Compound & Symmetry & System & Method & Result \\
\hline
Ir6Cu3AlIn2 & C2/m & - & DFT (PBEsol) & θ$_{D}$ from the mean sound velocity 292.2 K \\
argentic fluoride & Immm, no. 71 & +4.5% biaxial strain in the (010) plane, other dimensions held & r2SCAN+D3(BJ) & mean nearest-neighbor separation 2.165 Å; shortest Ag–neighbor distance in the first coordination shell 2.165 Å; maximum first-shell bond length around silver 2.165 Å \\
InScZnO$_{4}$ & R3m, no. 160 & +2% biaxial strain in the (0001) plane, other dimensions held & WC & electron band mass 0.24 m0 \\
epsilon-tantalum(III) nitride & P$\bar{6}$2m, no. 189 & +1.2% shear strain between [1-100] and [11-20] & DFT (PBEsol) & density of electronic states g(E) within roughly 0.2 eV on either side of the Fermi level 0.099 states/eV per atom; energy relative to the unstrained structure 0.834 meV atom⁻¹; τ 1.981 GPa \\